DFT results

Calculations on aqueous-phase [Hf(C$_6$H$_5$O$_2$)(OH)(H$_2$O)$_5$]2+ (dodecahedral, singlet, ligand bound by 1 phenolic O and 1 phenolic OH, protonated at coordinated phenolic O; ligand, in any protonation state: catecholate) with B3LYP-D4/C-PCM with 12 explicit outer waters yield a mean bond length from Hf to the ligand's phenolic O of 2.116 Å, a mean bond length from Hf to the ligand's phenolic OH of 2.331 Å, a mean bond length from Hf to hydroxide of 2.070 Å, a mean bond length from Hf to water of 2.270 Å, a number of hydrogen bonds donated to the outer waters of 10 and a number of hydrogen bonds accepted from the outer waters of 3.